BaAg2SiSe4 (I-42m) was studied in HSE06, where its formation energy equals -0.9 eV/atom.